crystal  symmetry  system  theory  remark  result
CuPSr  #187  (11-20) slab, 18.2 Å thick film  r2SCAN-L  -  DOS within ~0.2 eV of EF 0.124 states/eV per atom
ordered Mg0.25Cd0.75Te  #121  gallium replacing cadmium (Ga_Cd) (site 1 of 2), site fraction 1/12  DFT-PBEsol  doubtful  net μ_spin per cell 0.500 Bohr magnetons; max. atomic spin moment ms 0.114 Bohr magnetons
Nb14RhTa  #123  neutral tantalum antisite on the niobium site (Ta_Nb) (site 4 of 5), 32-site supercell  DFT-HSE06  -  DOS within ~0.4 eV of EF 0.960 states/eV per atom
Cd2CuInS4  #121  (100) slab, 11.3 Å thick film  DFT-HSE06  -  ionisation energy 5.6 eV
Cd5Mg2STe6  #8  -  DFT (LDA)  -  calculated widest DOS gap near the Fermi level EF 0.770 eV; calculated HOMO-LUMO gap 0.770 eV
As3Ga6InP4  #8  -  DFT-r2SCAN  -  unit-cell parameter a 6.867 Å; lattice parameter b 3.964 Å; length of lattice vector c 22.82 Å
MgTi2Zr3  #123  manganese replacing magnesium (Mn_Mg), site fraction 1/4  DFT-PBEsol  -  substitutional energy 1.1 eV
AgLa2Rh4Sn3  #21  lead replacing tin (Pb_Sn) (8-fold site), site fraction 1/9  DFT-HSE06  -  substitutional energy 0.6 eV
Ru7Rh5  P-6m2  Ag substituting for Rh (next to 12 Rh), 20% Ag  DFT (LDA)  -  DOS within ~0.4 eV of EF 0.962 states/eV per atom
BiO2Zr2  #139  neutral bismuth vacancy defect (Vac_Bi), 25-site supercell  rSCAN  -  DOS within ~0.4 eV of EF 0.391 states/eV per atom
monoclinic wolframite-type copper(II) tungstate  #13  yttrium replacing tungsten (Y_W), site fraction 1/4  GAM  not the ground state; doubtful: it includes the strain energy of another functional's geometry  substitutional energy 1.6 eV
lithium tetraiodogallate  #82  neutral lithium vacancy defect (Vac_Li), 48-site supercell  DFT-PBEsol  -  calculated widest DOS gap near the Fermi level EF 2.435 eV; calculated HOMO-LUMO gap 0.000 eV
As2Ca3CdN2Zn2  #6  -  DFT-r2SCAN  doubtful: the cell and its end members may not have kept one structure  mixing energy relative to Ca2ZnNAs and Cd2ZnNAs in the P21/m structure -24.09 meV per atom
Mn2GeBr6  C2/m  -  rVV10  -  heat of formation -1.0 eV atom⁻¹
RhTi5  #123  tungsten replacing titanium (W_Ti) (next to 1 Rh and 12 Ti), site fraction 1/20  DFT-PBEsol  -  DOS within ~0.4 eV of EF 1.354 states/eV per atom
PdSbTi6  #200  -  PET-OMat-S (machine-learned potential)  -  bulk modulus B 124 GPa
AgInLaMg  #216  (110) slab, 5.1 Å thick film  DFT-r2SCAN  -  surface energy 0.8 J m-2
Nb3Cr3C  Fd-3m  V substituting for Cr (6-fold site), 1 in 12  DFT-r2SCAN  -  unit-cell parameter a 11.52 Å; mean dopant-site bond length (CN = 6) 2.492 Å; volume change per atom 0.435 %
Fe2Ni7Pt2  #12  -  DFT-PBEsol  -  cell volume per atom 11 A^3/atom
lanthanum lutetium oxide  #12  -  MACE-MPA-0 (machine-learned potential)  -  modulus of rigidity (Hill average) 34.26 GPa; Young's modulus E in the Hill approximation 93.77 GPa; highest zone-center phonon frequency of the computed cell 532.4 cm-1; Poisson's ratio νH in the Hill approximation 0.368; longitudinal wave velocity of the polycrystalline aggregate 4.501 km s⁻¹; speed of sound (shear waves, polycrystal) 2.054 km s⁻¹
lithium gallium oxide  #160  -  AFQMC  -  cohesive energy of the solid 4.596 eV atom⁻¹
wolframite-type scandium tantalate  -  vanadium replacing scandium, site fraction 1/4  DFT-PBEsol  -  substitutional energy 4.0 eV
Ag3Ga2Sc2  #12  silicon replacing gallium (Si_Ga), site fraction 1/8  HSE03  -  DOS within ~0.4 eV of EF 0.453 states/eV per atom
A15 Nb3Pt  Pm-3n  -  RPA@r2SCAN  -  heat of formation -0.4 eV atom⁻¹